Calculated properties

[PBEsol on HSE06 geometries] 4H-carborundum, chlorine-beryllium pair (Cl_C–Be_Si), 4H polytype, charge 0, spin 1/2, on the hexagonal site of C and the quasi-cubic site of Si, about C1 symmetry, nucleus: Si with 4 C at 1.88 to 1.89 Å and 1 Si at 2.63 Å, 2.63 Å from the atom with the most spin (remark: rough, as it's sensitive to the k-mesh; the isotropic part lacks core polarization): A_iso(²⁹Si) = -44.0 MHz, axial spin-dipolar term b of the ²⁹Si A-tensor (A∥ = a_iso + 2b) = -1.52 MHz
[HSE06] HfSiO4 (I41/amd), Co on Hf's site, charge +1, spin 3, about C1 symmetry, nucleus: Si with 4 O at 1.59 to 1.67 Å, 3.34 Å from the atom with the most spin (remark: a lower, rearranged state exists; the ground state is unsure; the isotropic part lacks core polarization): A_iso(²⁹Si) = 4.84 MHz, axial spin-dipolar term b of the ²⁹Si A-tensor (A∥ = a_iso + 2b) = -0.26 MHz
[DD-PBE0 on HSE06 geometries] diamond cubic Si (Fd-3m), Sn on Si's site next to interstitial Cu, charge 0, spin 1/2, about C2v symmetry, nucleus: Si with 4 Si at 2.36 to 2.39 Å and 1 Cu at 2.44 Å, 2.44 Å from the atom with the most spin, mean of 2 alike (remark: probably depends on the cell's size; the isotropic part lacks core polarization): A_iso(²⁹Si) = -25.7 MHz, axial spin-dipolar term b of the ²⁹Si A-tensor (A∥ = a_iso + 2b) = 0.26 MHz